With r²SCAN, we obtain for BaEu3Ti4O10 in I4/mmm, No. 139 a V/N of 13.3 Å^3/atom.
Calculations on HfV2Ag2 in Cmcm, No. 63 with r²SCAN yield a V/N of 16.7 Å^3/atom.
With r²SCAN, we obtain for ordered Mg2Si0.75Ge0.25 in Pm-3m, No. 221 a V/N of 21.2 Å^3/atom.
Calculations on Ti3V2Mo in Cmmm, No. 65 with GGA-PBEsol (remark: not the ground state; doubtful) yield a V/N of 14.9 Å^3/atom.